| compound | symmetry | case | method | remark | result |
|---|---|---|---|---|---|
| elementary step MoBr4* + * → MoBr3* + Br* on Mo5Si3(110) with Si termination | - | - | RPBE//rev-vdW-DF2 | this method puts whole depositions too far uphill | ΔE of reaction with adsorbates at infinite separation -1.96 eV |
| 3C-SiC | F-43m | H on C's site, charge +1, H relaxed off the site, like an interstitial beside a vacancy | r²SCAN + T-matrix | not checked against measurements; the defect's scattering is probably a little low; a charged defect's resonance can depend on the cell's size | frequency of the lowest phonon-scattering resonance, sharp or broad, determined from scattering phase shifts 4.8 THz |
| H interstitial near the o-HfO2(100)/a-Al2O3 interface | - | d = 0.2 Å from interface 1 into a-Al2O3, bonding: 1 O (q = +1), 2 Al (q = -1) | HSE06 | one site in one model; the H stays a proton, with its electrons on the stack's own atoms; its depth differs with its charge; this method missed its lab check | U_eff (q = 0) -2.79 eV |
| V_O filled by two H in amorphous In-Ga-O, In:Ga = 1:2 | - | averaged over sites | DD-PBE0 + transition-state theory with r²SCAN prefactors | a learned potential made the glass; not checked against measurements; only 4 of 8 sites gave a value; a larger cell would probably lower r2SCAN's barrier at some sites | log10 of the per-second rate, lowest barrier, for 2 M–H → M–H + hydroxyl at charge 0 and 100 °C 0.0; log10 of the per-second rate, lowest barrier, for 2 M–H → M–H + hydroxyl at charge 0 and 250 °C 3.8; log10 of the per-second rate, lowest barrier, for 2 M–H → M–H + hydroxyl at charge 0 and 400 °C 5.9 |
| gallium(III) nitride (GaN) | - | magnesium incorporated on the gallium sublattice next to beryllium in an interstitial position, charge +1, atom: Be with 3 N at 1.66 to 1.71 Å, 1 Mg at 2.26 Å and 4 Ga at 2.26 to 2.60 Å, part of the defect | HSE06 ΔSCF on r²SCAN geometries | such values missed their lab check, which had only other elements | Be 1s core-level binding energy shift relative to substitutional Be on the Ga site in charge state -1 2.22 eV |
| adsorbate-free monoclinic HfO2(-111) | - | band of the antisymmetric Si-C stretch of CH3 bonded to Si (mixed with the rock of CH3 bonded to Si; skeletal bend at Si bonded to two C, N and O; one mode per cell) at the reacting site after the step SiMe2(NMe2)2 → SiMe2(NMe2)* + NMe2*, computational cell 1.3 nm² in area | r²SCAN+rVV10 | such values missed their lab check in r2SCAN+rVV10; the product may have lower forms | harm. freq. 802 1/cm; harmonic wavenumber ν̃ of the deuterated analogue (D instead of H) 725 1/cm |
| bare Ru(0001) surface | - | band of the rock of CH3 bonded to C (mixed with the twist of CH2 bonded to C and Zn; wag of CH2 bonded to C and Zn; the 4th highest in wavenumber of 4 such; 2 modes per cell) at the reacting site after the step ZnEt2 → ZnEt* + Et*, computational cell 1.0 nm² in area | r²SCAN+rVV10 | the product may have lower forms | fraction of the band's vibrational character from the assigned motion 51 % |
| pristine Mo(110) | - | N atom (bonded to 2 C and Al, and to Mo of the surface; one of 3 alike) of intact adsorbed Al(NMe2)3, 0.89 nm⁻² coverage | PBEsol ΔSCF on r²SCAN+rVV10 geometries | its lab check passed, but had no case like this | binding energy of the N 1s photoemission line (zero at the Fermi level, calibrated using one measured line) 398.95 eV |
| gaseous IrO4 | - | name: iridium tetroxide | binary-encounter-Bethe (BEB) theory on G0W0 levels//ωB97X-D3(BJ) | not checked against measurements | σ_max (total electron-impact ionization) 10.5 Å²; electron energy at the peak of the ionisation cross section 98 eV |
| HfZrO4 | Pc | La on Hf's site next to a vacancy of O, an ordered alloy, in its lowest form at each charge | DD-r²SCAN | not checked against measurements | lowest eigenvalue of the elastic dipole tensor in charge state -1, with the Fermi level at the VBM (positive for lattice expansion) 10.5 eV; intermediate principal value of the force dipole tensor (elastic dipole, positive for dilation of the crystal) in the -1 charge state, EF at the valence band top 15.9 eV; largest eigenvalue of the defect force-dipole tensor at charge -1, with the Fermi level at the valence band edge (positive when the defect expands the lattice) 18.5 eV |
| wurtzite AlN | P63mc | Be on Al's site, charge 0, spin 1/2, about C3v symmetry, nucleus: Al with 4 N at 1.89 to 1.90 Å, 2.83 Å from the atom with the most spin | HSE06 | the isotropic part lacks core polarization | smallest-magnitude principal component of A(²⁷Al) 5.72 MHz; intermediate-magnitude principal component of A(²⁷Al) 5.72 MHz; largest-magnitude principal value of the ²⁷Al hyperfine tensor 6.89 MHz |
| elemental silver (Ag) | Fm-3m, No. 225 | vacancy-mediated scandium diffusion, Ag-site substitutional–vacancy pair, vacancy also on the Ag site | optB86b-vdW on r²SCAN geometries | the same calculation in r2SCAN missed its lab check on differences between solutes | diffusion activation energy at the equilibrium vacancy concentration 1.59 eV; activation energy for diffusion with a frozen-in vacancy concentration 0.65 eV |
| V_O defect in the interface region of Si2N2O on Si(001) | - | distance to interface 1 = 2.3 Å, in a-Si2N2O, Si coordination number 2 | TASK | one site in one model; shallow levels aren't counted | stable charge state throughout the Si band gap 0.00 e |
| germanium (Ge) | - | platinum substitutional, at the measured lattice, charge +1, spin 1/2, about C3v symmetry, nucleus: Ge with 1 Pt at 2.41 Å and 3 Ge at 2.46 Å, 2.41 Å from the atom with the most spin | HSE06 | sensitive to the k-mesh | ∫(ρ↑ − ρ↓) dV over the atom's Voronoi cell 0.202 electrons; s-orbital spin population in the atom's PAW sphere 0.020 electrons; integrated p spin density inside the atomic PAW sphere 0.097 electrons |
| CH3 adsorbed on the F-precovered (16.9 nm⁻²), Si-terminated (112) surface of tetragonal MoSi2 | - | slab area 1.24 × 10⁻¹⁴ cm² per cell | rev-vdW-DF2 | the surface itself rearranges; the layer rearranges into a higher form than its reference, and a lower one may exist; the layer has a lower arrangement that the search missed; may include a further rebuilding of the surface | sum of net atomic Bader charges over the adsorbate -0.52 e; work function change upon adsorption, ΔΦ -0.24 eV; upper end of the adsorbate's harmonic vibrational spectrum 3077 1/cm |
| amorphous In-Ga-O with In:Ga = 1:5 | - | Ga atom (bonded to 4 O; 2.71 Å from the defect) at an O vacancy (charge +2; the missing O was bonded to 1 In and 2 Ga; nearest metals Ga at 2.2 Å, In at 2.3 Å, Ga at 2.7 Å, Ga at 2.9 Å and Ga at 3.3 Å) | r2SCAN | not checked against measurements; a learned potential made the glass; without the cell's charged background, about 0.2 eV higher per unit of positive charge; with the core hole its sign may differ | initial-state contribution to the Ga 1s binding energy shift from the average over Ga atoms in the defect-free film 0.30 eV; initial-state chemical shift of the Ga 1s XPS binding energy from the same atom's defect-free value 0.41 eV |